DFT results

Cl substituting for Sc at the Σ11 (113)[1-10] symmetric tilt grain boundary in L12 Al3Sc, with 1.81 solute atoms per square nanometre; r2SCAN; shortest Cl-Sc distance 2.39 Å; shortest Cl-Al distance 2.72 Å; Bader charge of the Cl solute -0.96 e; expansion normal to the boundary, relative to the clean one -0.02 Å